Simulation summary

1. WN2 in P6422, interstitial H: r²SCAN (remark: may include the filling of a band) single-atom hydrogen binding energy in the host 0.10 eV
2. CuAl2-type dichromium boride, interstitial H: r²SCAN single-atom hydrogen binding energy in the host -0.25 eV, relaxation volume Ω_rel of an interstitial hydrogen atom 2.3 Å³, net cell magnetic moment change ΔM for one added H atom 0.00 μ_B
3. dicobalt boride (Co2B) in I4/mcm, interstitial H: r²SCAN single-atom hydrogen binding energy in the host -0.67 eV, relaxation volume Ω_rel of an interstitial hydrogen atom 2.3 Å³, net cell magnetic moment change ΔM for one added H atom -0.41 μ_B, total moment difference M_tot(host) − M_tot(host + one H atom) 0.41 μ_B
4. YTbAs2 in P4/mmm, interstitial H: r²SCAN+rVV10 (remark: in a cell of 8 atoms) single-atom hydrogen binding energy in the host -1.06 eV, relaxation volume Ω_rel of an interstitial hydrogen atom 1.1 Å³
5. RuSi64 in P-43m, interstitial H: r²SCAN single-atom hydrogen binding energy in the host -0.67 eV, relaxation volume Ω_rel of an interstitial hydrogen atom 3.3 Å³, net cell magnetic moment change ΔM for one added H atom 1 μ_B
6. Zr5BSb3 in P63/mcm, interstitial H: r²SCAN single-atom hydrogen binding energy in the host -0.34 eV, relaxation volume Ω_rel of an interstitial hydrogen atom 2.6 Å³, net cell magnetic moment change ΔM for one added H atom 0.00 μ_B
7. SnAl2MnN4 in I-4, interstitial H: r²SCAN single-atom hydrogen binding energy in the host -1.15 eV, relaxation volume Ω_rel of an interstitial hydrogen atom 0.6 Å³, net cell magnetic moment change ΔM for one added H atom 1 μ_B
8. Nb21Y6C26 in Fm-3m, interstitial H: r²SCAN single-atom hydrogen binding energy in the host 1.19 eV, relaxation volume Ω_rel of an interstitial hydrogen atom 0.4 Å³, net cell magnetic moment change ΔM for one added H atom 0.00 μ_B
9. Nb18Sb11Te31 in P3m1, interstitial H: r²SCAN+rVV10 single-atom hydrogen binding energy in the host -1.10 eV, relaxation volume Ω_rel of an interstitial hydrogen atom 3.9 Å³, net cell magnetic moment change ΔM for one added H atom 0.00 μ_B
10. Co2FeMn in P4/mmm, interstitial H: r²SCAN single-atom hydrogen binding energy in the host -0.05 eV, relaxation volume Ω_rel of an interstitial hydrogen atom 3.9 Å³, net cell magnetic moment change ΔM for one added H atom 0.69 μ_B, total moment difference M_tot(host) − M_tot(host + one H atom) -0.69 μ_B
11. Rh6Fe7 in R-3, interstitial H: r²SCAN (remark: in a cell of 26 atoms) single-atom hydrogen binding energy in the host -0.59 eV, relaxation volume Ω_rel of an interstitial hydrogen atom 2.7 Å³
12. Mg2SiSb2Te in I-4m2, interstitial H: r²SCAN+rVV10 single-atom hydrogen binding energy in the host -0.58 eV, relaxation volume Ω_rel of an interstitial hydrogen atom 5.7 Å³, net cell magnetic moment change ΔM for one added H atom 0.00 μ_B